compound	symmetry	functional	remark	E<sub>form</sub> [eV per atom]
TiRuFeGe	F-43m	hybrid DFT (HSE06)	-	-0.5
NaSr2AcSe4	P2/m	hybrid DFT (HSE06)	-	-2.1
orthorhombic Ru<sub>3</sub>Al<sub>5</sub>	Pmm2, #25	PET-MAD-S 1.6 (machine-learned potential)	-	-0.4
In3Au6Bi2Sb	P1	DFT (PBEsol)	-	-0.1
CsKO2Cl	Cm	SevenNet-0 (machine-learned potential)	-	-1.3
hexagonal ZrAgSn	P6<sub>3</sub>mc, #186	MS-PBEl	-	-0.4
tetragonal Sc<sub>2</sub>ZrTiCu<sub>8</sub>	I4/mmm, #139	DFT (PBEsol)	-	-0.2
monoclinic Sn<sub>6</sub>Se<sub>2</sub>Te<sub>3</sub>S	C2, #5	PET-MAD-S 1.6 (machine-learned potential)	-	-0.3
Na4InI5	Immm	vdW-DF3-opt1	-	-1.4
trigonal Cd<sub>2</sub>Sn<sub>4</sub>Se<sub>5</sub>Te	P3m1, #156	SCAN	doubtful: it includes the strain energy of another functional's geometry	-0.4
rhombohedral Hf<sub>2</sub>IrCo<sub>3</sub>	R-3m, #166	PET-OMat-S (machine-learned potential)	-	-0.5
NbSi3C4	R3m	rev-vdW-DF2	doubtful: it includes the strain energy of another functional's geometry	-0.1
La4Al4SeS	C2/m	DFT (PBEsol)	-	-1.1
V2Mn3	I4/mmm	DFT (r2SCAN)	doubtful: a missing or small moment may come from starting with too little spin, or none	0.0
hexagonal YCu<sub>3</sub>B<sub>2</sub>	P6/mmm, #191	DFT-LDA	doubtful: it includes the strain energy of another functional's geometry	0.0
CsAlC2S6	R-3	DFT-LDA	doubtful: it includes the strain energy of another functional's geometry	-0.3
MgCdCuInSe4	Cm	hybrid DFT (HSE06)	-	-0.8
tetragonal TiWCu	I4mm, #107	vdW-DF2	-	0.2
LaRhTe	F-43m	RPA@r²SCAN	-	-1.2
Ag2Ga2SeSTe2	C2, monoclinic	DFT-LDA	-	-0.3
rhombohedral SnGeSb<sub>2</sub>Te<sub>5</sub>	R3m, #160	r²SCAN+rVV10	-	-0.1
monoclinic CdHg<sub>3</sub>SSe<sub>3</sub>	Pm, #6	hybrid DFT (HSE06)	-	-0.4
RbKTl2Br3Cl	Pm	hybrid DFT (HSE06)	-	-1.5
cubic Au<sub>3</sub>SbSe<sub>4</sub>	P-43m, #215	PET-MAD-S 1.6 (machine-learned potential)	-	0.2